Calculated properties

AgBr2Cu (space group #156)
functional: PW91
mh* (harmonic average over directions): 0.520 m₀